In-Ga-Zn oxide (amorphous, 2:1:2 metal atomic ratio), O atom (bonded to 2 In and 2 Zn at 2.02 to 2.25 Å), sample 2, generated by quenching, no defect introduced by HSE06 on r2SCAN geometries (remark: such values missed their lab check; a learned potential made the glass; the sign means little, as η is near 1) => quadrupole coupling C_Q of ¹⁷O -2.60 MHz
low-density amorphous InGaZnO4 (4.75 g/cm³), O atom (bonded to 2 Ga and 1 Zn; 3.04 Å from the defect) at an O vacancy (charge 0; the missing O was bonded to 1 In, 1 Ga and 1 Zn; nearest metals Ga at 1.5 Å, In at 1.9 Å, Zn at 2.2 Å, Ga at 3.3 Å and Ga at 3.4 Å) by LAK on r2SCAN geometries (remark: such values missed their lab check; a learned potential made the glass) => quadrupole coupling C_Q of ¹⁷O 5.02 MHz
In-Ga-Zn oxide (amorphous, 2:1:1 metal atomic ratio), O atom (bonded to 3 In at 2.13 to 2.28 Å), sample 7, generated by quenching, no defect introduced by r2SCAN with semicore states (remark: such values missed their lab check; a learned potential made the glass) => quadrupole coupling C_Q of ¹⁷O 4.71 MHz
amorphous In-Zn mixed oxide with a molar In-to-Zn ratio of 1:1, O atom (bonded to 4 In; 3.05 Å from the defect) at an O vacancy (charge +2; the missing O was bonded to 2 In and 2 Zn; nearest metals Zn at 2.1 Å, In at 2.3 Å, In at 2.5 Å, Zn at 3.0 Å and Zn at 3.1 Å) by LAK on r2SCAN geometries (remark: such values missed their lab check; a learned potential made the glass) => quadrupole coupling C_Q of ¹⁷O -1.61 MHz
In-Ga-Zn oxide (amorphous, 5:1:6 metal atomic ratio), O atom (bonded to 1 In and 2 Zn at 1.92 to 2.04 Å), sample 1, generated by quenching, no defect introduced by HSE06 on r2SCAN geometries (remark: such values missed their lab check; a learned potential made the glass; the sign means little, as η is near 1) => quadrupole coupling C_Q of ¹⁷O -2.53 MHz
amorphous In-Ga mixed oxide with a molar In-to-Ga ratio of 3:1, O atom (bonded to 3 In at 2.08 to 2.21 Å), sample 2, generated by quenching, no defect introduced by r2SCAN with semicore states (remark: such values missed their lab check; a learned potential made the glass) => quadrupole coupling C_Q of ¹⁷O 5.08 MHz
non-crystalline Ga2O3, O atom (bonded to 3 Ga at 1.81 to 1.90 Å), sample 4, generated by quenching, no defect introduced by r2SCAN with semicore states (remark: such values missed their lab check; a learned potential made the glass) => quadrupole coupling C_Q of ¹⁷O 5.22 MHz
In-Ga-Zn oxide (amorphous, 10:1:1 metal atomic ratio), O atom (bonded to 2 In and 1 Zn at 1.90 to 2.12 Å), sample 1, generated by quenching, no defect introduced by r²SCAN (remark: such values missed their lab check; a learned potential made the glass) => quadrupole coupling C_Q of ¹⁷O -4.02 MHz, field-gradient asymmetry η 0.85
amorphous In-Ga-Zn oxide (In:Ga:Zn = 1:3:2), O atom (bonded to 1 Ga and 2 Zn at 1.92 to 2.06 Å), defect-free, quenched sample 7 by r²SCAN (remark: such values missed their lab check; a learned potential made the glass) => quadrupole coupling C_Q of ¹⁷O 3.57 MHz, field-gradient asymmetry η 0.82
amorphous Ga-Zn mixed oxide with a molar Ga-to-Zn ratio of 2:1, O atom (neighbours Ga at 1.87 Å (which has 4 O), Ga at 1.91 Å (4 O), Zn at 2.03 Å (4 O), Zn at 2.24 Å (4 O); 2.66 Å from the defect) at an O vacancy holding one H (charge +1; as H on metal; the missing O was bonded to 2 Ga and 2 Zn; nearest metals Ga at 1.8 Å, Zn at 2.1 Å, Ga at 2.4 Å, Zn at 2.6 Å and Ga at 3.4 Å) by LAK on r2SCAN geometries (remark: such values missed their lab check; a learned potential made the glass) => quadrupole coupling C_Q of ¹⁷O -2.81 MHz, field-gradient asymmetry η 0.78
amorphous In-Zn mixed oxide with a molar In-to-Zn ratio of 1:2, O atom (bonded to 2 In and 3 Zn at 2.11 to 2.25 Å), sample 1, generated by quenching, no defect introduced by HSE06 on r2SCAN geometries (remark: such values missed their lab check; a learned potential made the glass) => quadrupole coupling C_Q of ¹⁷O 2.61 MHz
In-Ga-Zn oxide (amorphous, 2:2:1 metal atomic ratio), O atom (bonded to 2 In and 2 Zn at 1.97 to 2.19 Å), sample 5, generated by quenching, no defect introduced by r2SCAN with semicore states (remark: such values missed their lab check; a learned potential made the glass) => quadrupole coupling C_Q of ¹⁷O -3.01 MHz